* orthorhombic CuAgZn (space group Imm2): r²SCAN states at the Fermi level 0.25 per eV per atom
* rhombohedral ScMgB (space group R-3m): r²SCAN states at the Fermi level 0.66 per eV per atom
* orthorhombic CoPt (space group Pmma): r²SCAN states at the Fermi level 0.66 per eV per atom
* orthorhombic DyWC₂ (space group Pnma): r²SCAN states at the Fermi level 0.28 per eV per atom
* SrNi2P (space group R-3m): r²SCAN states at the Fermi level 0.49 per eV per atom
* tetragonal ScCoSi₃ (space group I4mm): r²SCAN states at the Fermi level 0.29 per eV per atom
* SrLaMgZn (space group F-43m): r²SCAN states at the Fermi level 0.72 per eV per atom
* Zr2TiZn5 (space group I4/mmm): r²SCAN states at the Fermi level 0.36 per eV per atom
* monoclinic NiMnSnSe₃ (space group P2₁/m): r²SCAN+rVV10 states at the Fermi level 0.35 per eV per atom
* tetragonal LaScTiIr₂ (space group I-4m2): r²SCAN states at the Fermi level 0.78 per eV per atom
* tetragonal Tl₂AgF₆ (space group P4₂/mnm): r²SCAN states at the Fermi level 0.14 per eV per atom
* Ti5MnSb2 (space group I4/mcm): r²SCAN states at the Fermi level 0.93 per eV per atom
* trigonal La₃Bi₂Se (space group P-3m1): r²SCAN+rVV10 states at the Fermi level 0.36 per eV per atom
* Ti12CoGa3 (space group Pmm2): r²SCAN states at the Fermi level 0.99 per eV per atom
* orthorhombic Ba₂DyCu₃O₇: r²SCAN states at the Fermi level 0.19 per eV per atom
* Ti3V2Ga3 (space group P63/mcm): r²SCAN states at the Fermi level 0.36 per eV per atom
* cubic Mn₂₃B₆ (space group Fm-3m): r²SCAN states at the Fermi level 0.57 per eV per atom
* hexagonal LiCaSn (space group P-6m2): r²SCAN states at the Fermi level 0.34 per eV per atom
* GdPd2O4 (space group I41/a): r²SCAN states at the Fermi level 0.46 per eV per atom
* tetragonal Ni₄RhPt (space group P4/mmm): r²SCAN states at the Fermi level 1.18 per eV per atom
* orthorhombic MoRu₆Al₅ (space group Immm): r²SCAN states at the Fermi level 0.38 per eV per atom
* orthorhombic CaMgNi (space group Pnma): r²SCAN states at the Fermi level 0.45 per eV per atom
* hexagonal CaSc₃ (space group P-6m2): r²SCAN states at the Fermi level 0.77 per eV per atom
* BaPtSi3 (space group I4mm): r²SCAN states at the Fermi level 0.33 per eV per atom